First-principles data

According to GGA-PBEsol, Ni3PdAg (#15) (remark: without LO-TO splitting) has an ω_max(Γ) of 277 1/cm.

At the GGA-PBEsol level, Cd2B (#164) (cell parameters taken from Mg2B) shows a DOS near EF (about ±0.2 eV) of 0.317 states/eV per atom.

According to LDA, HfAgCu4 (#216) has a DOS near EF (about ±0.2 eV) of 0.531 states/eV per atom.

According to CHGNet 0.3.0 (machine-learned potential), β-MgAgSb ((100)-plane biaxial strain: +2.25%, cell clamped out of plane) (remark: without LO-TO splitting) has an ω_max(Γ) of 102 1/cm.